Q: What does hybrid DFT (HSE06) give for Ba2 Cu2 Se5 Th1 in C2/m?
A: The calculated Eg^dir is 1.48 eV.

Q: What does r2SCAN, with independent particles give for Ba1 Bi2 Ga1 in I4/mmm?
A: The k (film, λ = 365 nm) is 2.52 and the index of refraction of the film at 365 nm is 2.35.

Task: estimate the DFT (r2SCAN) result for Be1 Mg1 O4 Zn2 in I-42m.
Answer: r2SCAN-BTE κl ∥ a at 300 K 30.17 W/(m·K), phonon thermal conductivity along b at 300 K from r²SCAN Boltzmann transport calculations 30.17 W/(m·K), lattice thermal conductivity along the c axis at 300 K (BTE, r2SCAN) 26.18 W/(m·K), phonon mean-free-path at a normalised accumulated thermal conductivity of 0.5 at 300 K (Peierls–Boltzmann equation, r²SCAN) 82.6 nm, directionally averaged lattice thermal conductivity κl at 300 K for a monoisotopic composition (Peierls–Boltzmann equation, r2SCAN) 31.28 W/(m·K) and 4ph scattering rate Γ_4ph normalised by the total rate for heat-carrying modes at 300 K (BTE with r2SCAN force constants) 5.0 %

Task: estimate the DFT (r2SCAN) result for In4 Mg1 Pd1 in I4/mcm.
Answer: cell volume per atom 22.2 Å³/atom